ScRhNiZn [F-43m]; HSE06; lowest ω_opt(Γ) (< 0 if imaginary): 164.7 1/cm
Cd1 Se1 Te3 Zn3 [R3m], at 4 GPa; HSE06; theoretical smallest direct gap: 2.058 eV
Pb3 Se2 Sn2 Te3 [R3m], -1.6% uniaxial strain along [1-100]; r²SCAN; lowest ω_opt(Γ) (< 0 if imaginary): -31.54 1/cm
Ca1 In1 Li1 Y1 [F-43m]; BEEF-vdW; single-crystal elastic constant C44: 35.56 GPa; Hill-averaged Poisson ratio: 0.221; speed of sound (longitudinal, polycrystalline): 4.292 km s⁻¹; transverse sound velocity v_t of the polycrystalline aggregate: 2.569 km s⁻¹; Debye temperature derived from elastic moduli: 280.7 K
Mg1 Mn1 Pt2 Sr1 [I-4m2]; PBEsol (remark: not the ground state); magnetic moment per atom: 0.85 Bohr magnetons per atom
Al1 Cs1 Se3 [Cc], -0.8% biaxial strain in the (001) plane; r²SCAN (remark: doubtful: two programs disagree under PBEsol); mean atomic volume: 33.5 A^3/atom
Co1 Cu6 Ni2 Pt3 [C2/m]; HSE06; magnetic moment per atom: 0.33 Bohr magnetons per atom
Ga2 Pt2 Sc1 Zn2 [R-3m]; PET-MAD-S 1.6 (machine-learned potential); single-crystal elastic constant C44: 23.13 GPa; Hill-averaged Poisson ratio: 0.349; speed of sound (longitudinal, polycrystalline): 3.991 km s⁻¹; transverse sound velocity v_t of the polycrystalline aggregate: 1.920 km s⁻¹; Debye temperature derived from elastic moduli: 253.5 K
Ag1 Br1 Cl3 Na3 [Pm-3m]; r²SCAN; mean atomic volume: 22.8 A^3/atom
As2 Ga4 P1 Sb1 [I-4]; HSE06; theoretical bandgap energy: 1.23 eV
Ba4Cu2Sb3P [Cm]; HSE06; formation energy: -0.86 eV per atom
Au1 Mg2 Rh1 [P4/mmm]; PBEsol; bulk resistivity at room temperature: 6.7 μΩ-cm